First-principles data

Compound & Symmetry & Case & Method & Result \\
\hline
KCdSbCl$_6$ & P312 & - & N12-SX & calculated minimum vertical band gap 4.381 eV \\
BaCu2Te2 & Pnma & (010) surface, 8.8 Å film & r2SCAN+D4 & calculated minimum vertical band gap 1.305 eV \\
HfZrSe$_3$Te & C2/m & - & HISS & calculated minimum vertical band gap 0.643 eV \\
TaIrZn$_2$ & F-43m & - & DFT-HSE06 & calculated minimum vertical band gap 1.528 eV; directional harmonic mean hole mass ⟨1/m$_h$*⟩⁻¹ 0.491 m_e \\